Q: What does r²SCAN give for Cs2NaGaF6 (No. 12)?
A: The atomic volume is 21.1 Å^3/atom.

Q: What does HSE give for AgIF6 (No. 225)?
A: The computed smallest valence-to-conduction band separation at the same k-point is 4.43 eV and the mass density is 3.25 g cm⁻³.